Calculated properties

* cubic HfO2(111) on a cubic ZrO2(111) substrate: r²SCAN+rVV10 with HSE06 band edges barrier height for holes going from the film to the substrate 0.283 eV, barrier height for electrons going from the substrate to the film 0.720 eV
* cubic CaO(100) on a half-Heusler YPtSb(100) substrate: r²SCAN+rVV10 with HSE06 band edges barrier height for holes going from the film to the substrate -2.49 eV, barrier height for electrons going from the substrate to the film 2.18 eV